Computed values

Mo3Si (Pm-3n), C trapped at a vacancy of Si, C next to 6 Mo / RPBE on rescaled r²SCAN geometries (remark: not checked against measurements) / binding energy of interstitial carbon to the vacancy excluding ZPE (positive for attraction) 2.43 eV / energy released when the vacancy captures an interstitial C atom (positive if exothermic, with r²SCAN zero-point correction) 2.49 eV